First-principles data

Sn2Au9Ca3 (C2/m) / PET-MAD-S 1.6 (machine-learned potential) (remark: doubtful: it relaxed to a cell whose proportions differ from the given one's by over 8%) / Hill shear modulus 12.30 GPa / E_Hill 35.17 GPa / ν_VRH 0.429 / polycrystalline longitudinal sound velocity 2.929 km s⁻¹ / transverse sound velocity v_t of the polycrystalline aggregate 1.032 km s⁻¹ / θ_D from the mean sound velocity 124.9 K
AlPd (P213), zinc replacing palladium (Zn_Pd), on 1 of 16 sublattice sites / DFT-r2SCAN / D(E) averaged from about 0.4 eV below to about 0.4 eV above E_F 0.160 states/eV per atom
beta-Nb2C (P-31m), Hf substituting for Nb, 1 in 18 / DFT (LDA) / D(E) averaged from about 0.4 eV below to about 0.4 eV above E_F 0.543 states/eV per atom
Pd3Au4Mn2 (C2/m) / DFT-PBEsol (remark: not the ground state) / atomic volume 15.5 Å³/atom
NbW3Co2Ni2Ge4 (Pm) / DFT-r2SCAN / mean interatomic distance between nickel and its 4 nearest neighbouring atoms 2.322 Å / mean interatomic distance between cobalt and its 4 nearest neighbouring atoms 2.326 Å
ordered Ta0.5Nb0.5W0.5Mo0.5, (110)-oriented slab, ~9 Å thick, outermost Mo replaced by Cu / DFT-r2SCAN / work function φ 4.45 eV
Cu6Pt (R-3m), neutral vacancy on the copper sublattice (V_Cu) (site 1 of 3), 28-atom supercell, Cu-rich conditions / r2SCAN+SOC (remark: doubtful: it includes the strain energy of another functional's geometry) / E_f 1.02 eV
ordered In0.75Al0.25N (Pmn21), neutral indium antisite on the aluminum site (In_Al), 32-atom simulation cell, with respect to the elemental phases / DFT-PBEsol / E_f 2.53 eV